Relaxed structures from a DFT study of interstitial B at the Si core of the basal 30° Shockley partial in SiC (P63mc)

They can include metastable forms and reference structures, such as a clean host or a free molecule. Learned potentials proposed many of the starting structures, and made any amorphous part.

The defect in the dipole's cell (BC448Si448, charge +3), relaxed in r2SCAN:
897
Lattice="19.1785 -20.1684 -0.681 18.2296 20.1684 0.7312 0 0 12.3107" pbc="T T T"
C 20.701 -0.316 0.031
Si 11.868 0.266 0.049
Si 17.143 0.312 0.04
Si 20.806 -2.206 0.146
C 15.397 -0.33 0.093
C 17.271 -17.957 0.178
Si 20.84 -17.332 0.189
C 20.888 -15.442 0.244
C 20.893 -5.357 0.249
Si 19.099 -4.732 0.235
C 19.048 -2.836 0.167
C 24.41 -2.822 0.204
Si 15.489 -2.218 0.198
Si 26.173 -2.194 0.233
C 15.554 -15.433 0.274
Si 19.119 -14.807 0.253
C 19.141 -12.913 0.286
C 24.502 -12.926 0.313
Si 15.591 -12.282 0.319
Si 20.928 -12.29 0.289
C 15.592 -10.403 0.322
C 20.931 -10.398 0.302
Si 17.371 -9.77 0.301
Si 22.713 -9.767 0.324
C 17.361 -7.879 0.286
C 22.704 -7.863 0.321
Si 15.582 -7.259 0.299
Si 20.915 -7.249 0.287
C 15.561 -5.375 0.274
Si 13.78 -4.754 0.313
Si 24.457 -4.719 0.288
C 13.742 -2.862 0.278
Si 10.249 -2.317 0.337
Si 27.433 0.412 0.284
C 13.807 -12.903 0.356
C 10.257 -10.392 0.424
C 26.288 -10.403 0.384
Si 12.037 -9.769 0.373
Si 28.071 -9.773 0.449
C 12.032 -7.892 0.355
Si 10.252 -7.282 0.416
Si 26.282 -7.222 0.394
C 10.249 -5.413 0.421
C 26.276 -5.298 0.365
C 28.066 -7.852 0.474
Si 8.478 -4.783 0.494
Si 29.891 -4.697 0.531
C 8.486 -2.906 0.534
C 31.666 -5.339 0.589
C 29.924 -2.763 0.578
Si 4.999 -2.221 0.647
Si 8.667 0.248 0.591
C 3.218 -2.845 0.661
Si 31.758 -2.193 0.676
C 5.072 -0.327 0.745
C 31.877 -0.294 0.821
Si 3.327 0.312 0.772
Si 35.431 0.322 0.825
C 3.425 2.203 0.869
Si 7.052 2.787 0.936
Si 33.754 2.853 0.949
Si 30.175 0.375 0.956
C 8.848 2.115 0.989
C 30.226 2.25 1.024
C 7.091 4.686 0.994
Si 5.305 5.337 0.962
Si 7.113 7.857 1.04
C 28.49 4.8 1.146
Si 10.698 5.296 1.121
Si 32.03 5.385 1.059
C 10.691 7.213 1.123
Si 28.522 2.957 1.154
Si 26.712 5.417 1.241
C 26.711 7.287 1.229
Si 12.472 7.852 1.205
Si 28.486 7.913 1.168
C 12.464 9.756 1.214
Si 24.925 10.402 1.227
C 24.928 12.279 1.222
Si 12.471 12.922 1.244
C 25.02 2.236 1.322
C 12.498 4.685 1.259
C 23.19 4.746 1.327
Si 16.075 5.35 1.33
Si 21.401 5.374 1.347
C 16.053 7.247 1.284
C 21.388 7.262 1.311
Si 17.827 7.877 1.305
Si 23.153 7.896 1.285
C 17.818 9.766 1.291
C 23.151 9.772 1.264
Si 14.248 10.389 1.26
Si 19.595 10.4 1.291
C 14.25 12.296 1.278
C 19.602 12.292 1.297
Si 17.827 12.914 1.305
Si 23.158 12.91 1.268
C 17.851 14.805 1.334
C 23.173 14.791 1.298
Si 16.083 15.436 1.332
Si 21.41 15.431 1.333
C 14.342 2.19 1.426
C 19.709 2.214 1.439
Si 12.523 2.786 1.356
Si 17.914 2.838 1.434
Si 23.219 2.867 1.38
C 17.868 4.726 1.362
C 16.129 17.335 1.388
Si 17.927 17.962 1.409
Si 25.024 0.343 1.515
C 18.002 19.859 1.485
C 18.061 -0.322 1.588
C 23.323 -0.31 1.572
Si 14.451 0.299 1.605
Si 19.801 0.32 1.554
C 19.932 -17.96 1.712
Si 18.175 -17.326 1.729
C 16.393 -2.846 1.737
C 21.721 -2.829 1.709
Si 18.145 -2.212 1.695
Si 23.481 -2.202 1.712
C 12.663 -0.351 1.697
C 18.217 -15.439 1.785
Si 16.456 -14.799 1.815
Si 21.796 -14.815 1.793
C 16.472 -12.911 1.848
C 21.819 -12.916 1.826
Si 18.256 -12.287 1.83
Si 23.608 -12.296 1.849
C 18.26 -10.401 1.838
Si 20.039 -9.769 1.839
C 14.694 -7.88 1.847
C 20.03 -7.873 1.828
Si 18.246 -7.253 1.819
C 18.224 -5.365 1.785
C 23.576 -5.342 1.83
Si 16.438 -4.739 1.796
Si 21.772 -4.728 1.784
C 27.197 -2.716 1.837
Si 12.827 -2.233 1.809
Si 12.928 -12.268 1.907
C 12.927 -10.398 1.903
C 23.609 -10.397 1.869
Si 14.704 -9.767 1.864
Si 25.393 -9.766 1.914
C 25.386 -7.849 1.922
Si 12.913 -7.262 1.882
Si 23.593 -7.241 1.866
C 12.893 -5.379 1.867
Si 11.113 -4.755 1.943
Si 27.187 -4.671 1.912
Si 9.363 -9.769 1.972
C 9.362 -7.899 1.96
Si 7.588 -7.273 2.02
Si 28.966 -7.23 2.029
C 7.597 -5.401 2.043
C 28.974 -5.309 2.042
C 11.067 -2.831 1.951
Si 5.838 -4.749 2.103
Si 7.665 -2.258 2.115
Si 29.046 -2.169 2.139
Si 32.584 -4.727 2.151
C 5.875 -2.856 2.161
C 32.629 -2.822 2.212
Si 2.35 -2.209 2.211
C 7.826 -0.367 2.194
Si 34.439 -2.205 2.255
C 2.418 -0.314 2.288
Si 0.671 0.319 2.309
Si 6.026 0.287 2.274
C 34.528 -0.307 2.351
Si 32.79 0.335 2.389
C 6.125 2.175 2.442
Si 4.346 2.819 2.426
C 29.282 -0.283 2.466
Si 27.637 0.544 2.528
C 32.859 2.222 2.483
C 4.395 4.713 2.484
Si 9.781 2.727 2.619
Si 31.129 2.884 2.561
C 9.792 4.646 2.625
C 31.132 4.757 2.605
Si 8.002 5.308 2.558
C 8.008 7.222 2.584
C 27.627 2.374 2.71
Si 29.38 5.423 2.683
C 29.376 7.29 2.695
Si 9.793 7.847 2.651
C 9.787 9.757 2.678
Si 11.569 10.389 2.743
Si 25.847 2.931 2.834
C 25.831 4.788 2.799
Si 13.395 5.329 2.8
Si 24.05 5.402 2.85
C 13.376 7.232 2.759
C 24.046 7.279 2.823
Si 15.154 7.866 2.81
Si 20.492 7.886 2.847
Si 25.816 7.907 2.776
C 15.143 9.761 2.805
C 20.486 9.77 2.829
C 25.816 9.774 2.756
Si 16.925 10.394 2.827
Si 22.261 10.403 2.808
C 11.568 12.304 2.768
C 16.93 12.292 2.839
C 22.267 12.289 2.809
Si 15.153 12.913 2.826
Si 20.495 12.915 2.837
C 11.607 2.136 2.898
C 22.365 2.226 2.942
C 15.192 4.714 2.87
C 20.531 4.735 2.898
Si 18.743 5.362 2.893
C 18.723 7.255 2.851
C 15.176 14.81 2.855
C 20.515 14.801 2.866
Si 18.75 15.435 2.883
C 18.793 17.33 2.938
C 17.039 2.206 2.982
Si 15.237 2.825 2.954
Si 20.572 2.85 2.962
C 15.405 -0.334 3.138
C 20.703 -0.314 3.121
C 26.049 -0.258 3.087
Si 17.147 0.311 3.099
Si 22.436 0.335 3.085
C 19.049 -2.835 3.249
Si 20.807 -2.205 3.229
C 17.276 -17.957 3.26
Si 20.841 -17.332 3.265
C 20.889 -15.442 3.321
Si 19.12 -14.807 3.33
C 15.562 -5.375 3.349
C 20.893 -5.355 3.33
Si 19.099 -4.731 3.315
C 13.742 -2.866 3.335
C 24.443 -2.794 3.279
Si 15.489 -2.222 3.263
Si 26.223 -2.152 3.316
Si 11.791 0.256 3.297
C 15.557 -15.432 3.353
C 13.808 -12.898 3.435
C 19.141 -12.913 3.364
C 24.5 -12.923 3.39
Si 15.591 -12.28 3.395
Si 20.928 -12.29 3.366
C 15.593 -10.402 3.397
C 20.932 -10.399 3.38
Si 12.038 -9.769 3.448
Si 17.371 -9.769 3.378
Si 22.713 -9.768 3.403
C 12.033 -7.892 3.432
C 17.362 -7.879 3.362
C 22.704 -7.864 3.401
Si 15.582 -7.259 3.376
Si 20.915 -7.249 3.367
C 26.28 -5.301 3.44
Si 13.781 -4.756 3.385
Si 24.471 -4.704 3.364
C 10.257 -10.389 3.501
C 26.288 -10.403 3.462
Si 28.071 -9.773 3.526
Si 10.252 -7.283 3.484
Si 26.283 -7.223 3.47
C 10.247 -5.415 3.491
C 28.067 -7.853 3.55
Si 8.475 -4.788 3.583
Si 29.897 -4.714 3.616
C 8.473 -2.917 3.645
Si 10.228 -2.315 3.598
C 31.672 -5.349 3.667
C 3.219 -2.845 3.733
C 29.939 -2.807 3.673
Si 5 -2.221 3.716
Si 31.76 -2.197 3.76
C 5.082 -0.327 3.789
Si 3.331 0.312 3.829
Si 8.594 0.263 3.84
C 31.886 -0.296 3.915
Si 35.432 0.322 3.907
C 3.428 2.202 3.943
Si 30.171 0.365 3.975
Si 7.037 2.802 4.021
Si 33.76 2.854 4.028
Si 5.302 5.342 4.04
C 8.812 2.139 4.085
C 30.226 2.247 4.094
C 7.083 4.696 4.074
Si 32.033 5.39 4.137
Si 7.112 7.857 4.117
C 10.218 -0.506 4.161
Si 28.514 2.961 4.209
C 28.491 4.809 4.239
Si 10.7 5.296 4.196
C 10.691 7.213 4.199
Si 28.487 7.915 4.245
C 12.504 4.689 4.33
Si 26.711 5.425 4.318
C 26.711 7.294 4.309
Si 12.473 7.851 4.282
C 12.465 9.755 4.291
C 23.15 9.776 4.342
Si 14.249 10.388 4.337
Si 24.925 10.404 4.302
C 24.929 12.281 4.297
Si 12.474 12.917 4.321
Si 23.158 12.911 4.343
C 24.999 2.266 4.401
Si 12.536 2.797 4.427
C 17.866 4.725 4.44
C 23.184 4.754 4.404
Si 16.074 5.349 4.408
Si 21.398 5.378 4.425
C 16.052 7.246 4.362
C 21.385 7.265 4.389
Si 17.826 7.877 4.383
Si 23.151 7.901 4.363
C 17.818 9.766 4.369
Si 19.595 10.4 4.369
C 14.252 12.292 4.356
C 19.603 12.292 4.375
Si 17.828 12.914 4.383
C 17.851 14.805 4.412
C 23.173 14.792 4.371
Si 16.083 15.435 4.41
Si 21.41 15.431 4.409
C 14.358 2.192 4.498
C 19.706 2.215 4.516
Si 17.911 2.837 4.512
Si 23.21 2.876 4.46
C 16.13 17.334 4.468
Si 17.927 17.962 4.488
C 23.381 -0.295 4.642
Si 19.792 0.321 4.635
Si 25.094 0.391 4.564
C 18.003 19.858 4.567
C 18.043 -0.32 4.668
Si 14.535 0.298 4.668
C 19.936 -17.961 4.791
Si 18.178 -17.327 4.808
C 16.382 -2.842 4.816
C 21.737 -2.821 4.785
Si 18.139 -2.21 4.773
Si 23.503 -2.189 4.786
C 12.847 -0.366 4.754
C 18.218 -15.439 4.864
Si 16.457 -14.799 4.893
Si 21.793 -14.811 4.871
C 16.471 -12.91 4.927
C 21.818 -12.914 4.904
Si 18.256 -12.287 4.908
Si 23.608 -12.296 4.928
C 18.259 -10.401 4.916
C 23.61 -10.397 4.948
Si 14.71 -9.771 4.942
Si 20.039 -9.769 4.916
C 14.705 -7.892 4.924
C 20.028 -7.872 4.906
Si 18.244 -7.252 4.897
Si 23.595 -7.237 4.942
C 12.927 -5.418 4.945
C 18.221 -5.364 4.864
C 23.582 -5.334 4.904
Si 16.433 -4.737 4.874
Si 21.779 -4.722 4.861
C 27.196 -2.735 4.916
Si 12.872 -2.259 4.883
Si 12.929 -12.263 4.984
C 12.929 -10.393 4.981
Si 9.365 -9.764 5.049
Si 25.393 -9.766 4.992
C 9.365 -7.89 5.038
C 25.388 -7.848 5
Si 12.93 -7.282 4.96
Si 11.153 -4.835 5.017
Si 27.186 -4.678 4.989
C 11.167 -3.008 5.02
Si 7.587 -7.274 5.099
Si 28.966 -7.235 5.108
C 7.589 -5.405 5.124
C 28.972 -5.321 5.123
Si 5.828 -4.755 5.181
Si 32.585 -4.73 5.229
C 5.842 -2.87 5.24
Si 7.602 -2.25 5.197
Si 29.024 -2.188 5.194
C 32.633 -2.827 5.293
Si 2.357 -2.209 5.288
Si 34.439 -2.205 5.334
C 7.614 -0.357 5.294
C 2.438 -0.314 5.365
C 29.169 -0.274 5.441
C 34.528 -0.307 5.433
Si 0.681 0.318 5.386
Si 5.929 0.303 5.366
Si 32.79 0.335 5.458
C 6.101 2.189 5.522
Si 4.336 2.832 5.506
C 32.857 2.223 5.561
Si 31.124 2.884 5.619
C 4.389 4.721 5.562
Si 8.004 5.309 5.635
Si 9.8 2.74 5.687
C 9.798 4.654 5.702
C 31.133 4.76 5.679
C 8.009 7.222 5.662
Si 9.794 7.846 5.729
Si 27.613 0.544 5.782
C 27.595 2.338 5.751
Si 29.384 5.44 5.752
C 13.374 7.23 5.838
C 29.38 7.303 5.772
C 9.787 9.756 5.755
C 25.817 9.78 5.834
Si 11.57 10.388 5.821
C 11.569 12.301 5.845
C 10.244 -0.515 5.899
Si 25.82 2.939 5.911
C 25.828 4.794 5.878
Si 13.392 5.326 5.881
Si 24.045 5.407 5.926
C 18.722 7.256 5.929
C 24.044 7.284 5.9
Si 15.153 7.865 5.888
Si 20.49 7.888 5.925
Si 25.815 7.914 5.852
C 15.143 9.76 5.883
C 20.486 9.771 5.907
Si 16.925 10.393 5.905
Si 22.26 10.406 5.886
C 16.931 12.291 5.917
C 22.268 12.292 5.887
Si 15.154 12.912 5.904
Si 20.495 12.916 5.914
C 15.177 14.808 5.933
C 20.517 14.802 5.944
C 11.638 2.155 5.957
C 22.357 2.23 6.018
Si 15.233 2.824 6.035
Si 20.568 2.851 6.038
C 15.191 4.714 5.95
C 20.529 4.736 5.975
Si 18.741 5.363 5.971
Si 18.751 15.435 5.961
C 18.796 17.331 6.017
C 17.037 2.207 6.064
C 15.395 -0.329 6.248
C 20.714 -0.312 6.188
C 26.059 -0.26 6.172
Si 11.868 0.266 6.204
Si 17.141 0.312 6.196
Si 22.455 0.339 6.153
C 17.273 -17.957 6.338
Si 20.841 -17.332 6.345
C 19.053 -2.833 6.322
Si 20.813 -2.202 6.303
C 15.556 -15.433 6.432
C 20.889 -15.442 6.4
Si 19.12 -14.806 6.409
C 19.142 -12.913 6.442
Si 20.929 -12.29 6.444
C 17.361 -7.879 6.441
Si 20.916 -7.247 6.443
C 15.561 -5.375 6.429
C 20.896 -5.353 6.405
Si 19.101 -4.73 6.39
Si 24.473 -4.703 6.443
C 13.741 -2.862 6.433
C 24.448 -2.792 6.359
Si 15.488 -2.218 6.353
Si 26.229 -2.164 6.396
C 13.807 -12.901 6.514
C 24.502 -12.927 6.468
Si 15.591 -12.281 6.475
C 15.592 -10.402 6.478
C 20.932 -10.398 6.458
C 26.288 -10.403 6.54
Si 12.038 -9.767 6.528
Si 17.371 -9.77 6.456
Si 22.714 -9.766 6.48
C 12.033 -7.891 6.511
C 22.705 -7.861 6.477
Si 15.581 -7.258 6.455
Si 26.283 -7.223 6.549
C 26.28 -5.303 6.52
Si 13.78 -4.754 6.468
Si 10.249 -2.317 6.492
C 10.257 -10.387 6.579
Si 28.071 -9.774 6.605
C 28.066 -7.855 6.63
Si 10.252 -7.281 6.571
C 10.248 -5.413 6.576
Si 8.478 -4.783 6.65
C 31.669 -5.347 6.744
Si 29.893 -4.71 6.689
C 8.485 -2.906 6.689
C 29.928 -2.794 6.741
Si 8.667 0.248 6.746
C 3.218 -2.845 6.817
Si 4.999 -2.221 6.803
Si 31.749 -2.198 6.828
C 5.073 -0.328 6.901
Si 3.328 0.312 6.928
C 31.847 -0.293 6.969
Si 35.432 0.322 6.981
Si 30.125 0.378 7.024
C 3.426 2.202 7.025
C 8.848 2.115 7.144
C 30.201 2.256 7.148
Si 7.052 2.787 7.091
Si 33.757 2.854 7.101
C 7.091 4.685 7.149
Si 5.306 5.337 7.117
Si 32.032 5.387 7.21
Si 7.113 7.857 7.195
Si 28.489 2.979 7.256
C 28.488 4.823 7.295
Si 10.698 5.296 7.277
C 10.69 7.213 7.278
Si 28.486 7.918 7.32
C 12.498 4.685 7.415
Si 26.706 5.436 7.392
C 16.053 7.247 7.44
C 26.709 7.301 7.385
Si 12.473 7.851 7.361
Si 23.149 7.904 7.44
C 12.464 9.755 7.37
C 17.818 9.766 7.447
C 23.149 9.777 7.42
Si 14.248 10.388 7.415
Si 19.596 10.4 7.447
Si 24.924 10.404 7.381
C 14.251 12.293 7.433
C 24.928 12.281 7.377
Si 12.472 12.917 7.398
Si 23.157 12.911 7.423
C 24.985 2.265 7.474
Si 12.523 2.786 7.511
Si 23.202 2.875 7.535
C 17.867 4.727 7.518
C 23.18 4.756 7.482
Si 16.075 5.351 7.485
Si 21.396 5.379 7.502
C 21.384 7.266 7.466
Si 17.826 7.877 7.461
C 19.603 12.293 7.453
Si 17.828 12.914 7.461
C 17.851 14.805 7.49
C 23.173 14.791 7.454
Si 16.083 15.435 7.487
Si 21.41 15.431 7.489
C 16.13 17.333 7.546
C 14.342 2.191 7.582
C 19.707 2.216 7.593
Si 17.913 2.839 7.589
Si 17.927 17.962 7.565
C 18.003 19.858 7.644
C 18.059 -0.322 7.74
C 23.377 -0.292 7.711
Si 19.8 0.321 7.705
Si 25.099 0.388 7.662
Si 18.146 -2.21 7.848
Si 14.45 0.299 7.761
C 19.932 -17.959 7.869
Si 18.176 -17.325 7.886
C 18.217 -15.439 7.942
Si 21.797 -14.815 7.948
C 18.224 -5.365 7.94
Si 21.778 -4.721 7.938
C 16.393 -2.846 7.892
C 21.735 -2.82 7.862
Si 23.501 -2.184 7.862
C 12.663 -0.351 7.852
Si 16.456 -14.799 7.971
C 16.472 -12.911 8.004
C 21.819 -12.916 7.981
Si 18.257 -12.287 7.986
Si 23.608 -12.296 8.004
C 18.26 -10.401 7.994
C 23.61 -10.397 8.024
Si 14.704 -9.766 8.02
Si 20.039 -9.768 7.993
C 14.694 -7.88 8.002
C 20.029 -7.872 7.982
Si 12.913 -7.262 8.038
Si 18.246 -7.253 7.974
Si 23.595 -7.236 8.02
C 12.893 -5.378 8.023
C 23.582 -5.333 7.981
Si 16.438 -4.738 7.951
C 27.194 -2.732 7.995
Si 12.826 -2.232 7.965
Si 12.929 -12.265 8.063
C 12.927 -10.396 8.058
Si 9.363 -9.768 8.127
Si 25.393 -9.766 8.07
C 9.362 -7.898 8.116
C 25.387 -7.849 8.078
Si 11.112 -4.755 8.099
Si 27.185 -4.675 8.067
C 11.066 -2.831 8.106
Si 7.588 -7.273 8.176
Si 28.966 -7.233 8.186
C 7.597 -5.4 8.199
C 28.972 -5.314 8.2
Si 5.838 -4.749 8.258
Si 32.583 -4.729 8.304
C 5.875 -2.856 8.316
Si 7.665 -2.258 8.271
Si 29.017 -2.169 8.263
C 7.826 -0.367 8.349
C 32.626 -2.823 8.365
Si 2.35 -2.209 8.366
Si 34.436 -2.206 8.409
C 2.419 -0.314 8.444
Si 6.027 0.287 8.43
C 29.177 -0.264 8.507
C 34.514 -0.307 8.505
Si 0.672 0.319 8.465
Si 32.774 0.334 8.521
C 6.126 2.175 8.598
C 32.843 2.218 8.635
Si 4.347 2.82 8.581
C 4.395 4.713 8.64
Si 31.114 2.881 8.669
Si 8.002 5.308 8.713
C 8.008 7.222 8.739
C 27.577 2.426 8.767
Si 9.781 2.727 8.775
C 9.792 4.646 8.78
C 31.123 4.751 8.758
Si 29.379 5.438 8.819
Si 9.793 7.847 8.807
C 9.787 9.757 8.834
C 13.376 7.232 8.915
C 29.375 7.298 8.85
Si 25.812 7.913 8.93
C 25.815 9.779 8.913
Si 11.569 10.389 8.899
C 11.568 12.303 8.924
Si 25.815 2.957 8.963
C 15.192 4.714 9.025
C 25.818 4.809 8.954
Si 13.395 5.329 8.956
Si 18.741 5.363 9.05
Si 24.039 5.413 9.002
C 18.722 7.256 9.007
C 24.041 7.287 8.977
Si 15.154 7.866 8.966
Si 20.491 7.888 9.003
C 15.143 9.761 8.961
C 20.486 9.771 8.985
Si 16.925 10.394 8.983
Si 22.261 10.404 8.965
C 16.93 12.292 8.995
C 22.267 12.29 8.965
Si 15.153 12.913 8.982
Si 20.495 12.915 8.993
C 15.175 14.81 9.011
C 20.515 14.801 9.022
Si 18.75 15.434 9.038
C 11.608 2.137 9.053
C 17.039 2.206 9.138
C 22.357 2.228 9.097
Si 15.237 2.825 9.11
Si 20.568 2.85 9.118
C 20.529 4.736 9.055
C 18.793 17.33 9.094
C 26.033 -0.246 9.222
Si 22.438 0.335 9.221
Si 27.663 0.625 9.159
C 15.404 -0.334 9.292
C 20.702 -0.313 9.261
Si 17.146 0.311 9.252
C 17.268 -17.956 9.413
Si 20.842 -17.332 9.42
C 19.049 -2.835 9.401
C 24.443 -2.789 9.436
Si 15.489 -2.222 9.418
Si 20.808 -2.203 9.378
C 15.553 -15.434 9.507
C 20.889 -15.442 9.477
Si 19.12 -14.806 9.486
C 19.142 -12.913 9.519
C 24.5 -12.923 9.545
Si 20.929 -12.29 9.521
C 20.932 -10.399 9.535
Si 17.371 -9.77 9.533
C 17.361 -7.879 9.517
Si 15.582 -7.259 9.532
Si 20.915 -7.248 9.52
C 15.562 -5.375 9.504
C 20.894 -5.355 9.481
Si 13.781 -4.756 9.54
Si 19.099 -4.731 9.468
Si 24.471 -4.701 9.52
C 13.742 -2.866 9.49
Si 26.218 -2.138 9.461
Si 11.791 0.256 9.453
C 13.806 -12.903 9.59
Si 15.59 -12.282 9.551
C 15.592 -10.403 9.552
C 26.288 -10.403 9.618
Si 12.038 -9.768 9.604
Si 22.713 -9.767 9.557
C 12.033 -7.892 9.588
C 22.704 -7.864 9.553
Si 10.252 -7.282 9.64
Si 26.282 -7.223 9.627
C 10.247 -5.415 9.647
C 26.278 -5.301 9.597
C 10.257 -10.39 9.657
Si 28.071 -9.773 9.683
C 28.066 -7.853 9.707
Si 8.475 -4.788 9.739
C 31.666 -5.34 9.822
Si 29.889 -4.704 9.768
C 8.474 -2.917 9.8
C 29.919 -2.777 9.821
Si 10.228 -2.315 9.753
C 3.219 -2.844 9.888
Si 5.001 -2.221 9.872
Si 31.752 -2.21 9.91
C 5.082 -0.327 9.944
Si 3.332 0.312 9.985
Si 8.594 0.263 9.996
Si 30.169 0.337 10.017
C 31.866 -0.304 10.065
Si 35.427 0.323 10.059
C 3.428 2.202 10.099
C 8.813 2.139 10.24
C 30.192 2.237 10.236
Si 7.038 2.802 10.176
Si 33.751 2.854 10.179
Si 28.487 3.028 10.249
C 7.083 4.696 10.229
Si 5.302 5.342 10.195
C 10.218 -0.506 10.316
Si 32.029 5.385 10.291
Si 7.112 7.857 10.273
C 28.484 4.834 10.395
Si 10.7 5.296 10.351
C 10.691 7.213 10.355
Si 12.473 7.851 10.438
Si 28.486 7.916 10.402
C 12.464 9.756 10.447
C 25.001 2.248 10.543
C 12.504 4.689 10.486
Si 26.696 5.434 10.471
C 16.053 7.246 10.518
C 21.386 7.264 10.545
C 26.708 7.297 10.465
Si 17.826 7.877 10.539
Si 23.152 7.9 10.52
C 17.818 9.766 10.525
C 23.151 9.775 10.5
Si 14.248 10.389 10.493
Si 19.595 10.4 10.525
Si 24.925 10.404 10.459
C 14.25 12.295 10.511
C 19.602 12.292 10.531
C 24.929 12.281 10.454
Si 12.471 12.92 10.476
Si 17.827 12.914 10.538
Si 23.158 12.911 10.499
C 23.173 14.792 10.527
Si 12.536 2.796 10.583
Si 23.209 2.87 10.612
C 17.866 4.725 10.596
C 23.185 4.75 10.559
Si 16.074 5.349 10.564
Si 21.399 5.377 10.581
C 17.85 14.805 10.568
Si 16.083 15.435 10.565
Si 21.41 15.432 10.564
C 16.128 17.335 10.622
Si 17.926 17.962 10.642
Si 25.055 0.355 10.702
C 14.359 2.192 10.654
C 19.706 2.214 10.672
Si 17.911 2.836 10.668
C 17.998 19.859 10.721
C 18.043 -0.321 10.82
C 23.338 -0.3 10.777
Si 14.536 0.298 10.823
Si 19.792 0.319 10.783
C 19.934 -17.96 10.945
C 21.725 -2.827 10.937
Si 18.138 -2.21 10.926
Si 23.484 -2.192 10.935
C 12.848 -0.366 10.909
Si 18.176 -17.327 10.961
C 18.217 -15.439 11.018
Si 16.455 -14.799 11.047
Si 21.793 -14.811 11.027
C 18.221 -5.364 11.017
Si 16.433 -4.737 11.029
Si 21.774 -4.726 11.014
C 16.382 -2.843 10.97
Si 12.872 -2.26 11.038
B 28.366 1.014 10.983
C 16.471 -12.911 11.081
C 21.818 -12.914 11.059
Si 12.929 -12.265 11.14
Si 18.256 -12.287 11.063
Si 23.608 -12.296 11.083
C 12.928 -10.395 11.136
C 18.259 -10.401 11.071
C 23.61 -10.397 11.103
Si 14.709 -9.772 11.097
Si 20.039 -9.769 11.071
Si 25.393 -9.766 11.148
C 14.705 -7.893 11.08
C 20.028 -7.872 11.06
Si 12.93 -7.283 11.116
Si 18.244 -7.253 11.051
Si 23.593 -7.241 11.095
C 12.927 -5.418 11.1
C 23.577 -5.341 11.055
Si 27.181 -4.676 11.143
C 27.181 -2.722 11.072
Si 9.365 -9.766 11.206
C 9.365 -7.891 11.194
C 25.386 -7.849 11.155
Si 11.153 -4.835 11.173
C 11.167 -3.008 11.176
Si 7.587 -7.275 11.255
Si 28.965 -7.231 11.263
C 7.589 -5.405 11.279
C 28.97 -5.31 11.277
Si 5.828 -4.755 11.337
Si 29 -2.174 11.348
Si 32.584 -4.727 11.384
C 5.842 -2.87 11.396
C 32.629 -2.823 11.444
Si 7.602 -2.25 11.353
Si 2.357 -2.209 11.443
C 7.614 -0.357 11.449
Si 34.438 -2.204 11.486
C 2.437 -0.314 11.519
Si 0.679 0.318 11.54
Si 5.93 0.303 11.521
C 34.52 -0.305 11.582
Si 32.784 0.338 11.618
C 29.112 -0.185 11.722
C 6.101 2.189 11.678
C 32.845 2.221 11.708
Si 4.336 2.832 11.661
C 4.389 4.721 11.718
Si 9.8 2.74 11.842
Si 31.114 2.877 11.79
C 31.125 4.75 11.833
Si 8.004 5.309 11.79
C 8.009 7.223 11.817
C 27.661 2.225 11.901
C 9.798 4.653 11.857
Si 29.384 5.436 11.92
C 29.378 7.297 11.929
Si 9.794 7.846 11.885
C 9.787 9.757 11.911
Si 25.833 2.897 12.037
C 25.848 4.759 12.031
Si 13.393 5.326 12.037
C 13.375 7.23 11.994
Si 15.153 7.865 12.044
Si 25.816 7.911 12.011
C 15.143 9.761 12.038
C 25.817 9.778 11.991
Si 11.569 10.39 11.976
Si 22.261 10.405 12.042
C 11.567 12.305 12.001
C 22.268 12.291 12.043
C 10.244 -0.515 12.055
C 11.639 2.155 12.113
C 15.191 4.713 12.106
C 20.531 4.734 12.132
Si 18.743 5.362 12.127
Si 24.053 5.39 12.081
C 18.723 7.255 12.085
C 24.051 7.271 12.055
Si 20.492 7.887 12.081
C 20.487 9.77 12.063
Si 16.924 10.394 12.061
C 16.93 12.292 12.072
Si 15.152 12.913 12.059
Si 20.495 12.916 12.07
C 15.175 14.81 12.088
C 20.517 14.802 12.099
Si 18.751 15.435 12.116
C 17.037 2.206 12.22
C 22.364 2.225 12.176
Si 15.233 2.824 12.19
Si 20.571 2.849 12.195
C 18.796 17.331 12.171
C 25.862 -0.332 12.276
Si 22.436 0.332 12.299
